First-principles data

Pb2Si in Fm-3m; GGA-PBEsol; density of states within about 0.2 eV of the Fermi level: 0.419 states/eV per atom; mean Fermi velocity: 7.955 10⁵ m/s
A15 Mo3Ge, same cell size and shape as Mo3Si; GGA-PBEsol (remark: doubtful); density of states within about 0.2 eV of the Fermi level: 0.417 states/eV per atom